At the B3LYP level, ordered GaSb₀.₈₇₅P₀.₁₂₅ [P3m1] (remark: doubtful: it includes the strain energy of another functional's geometry) shows an energy of mixing from GaP and GaSb in the P63mc structure of 27.12 meV/atom.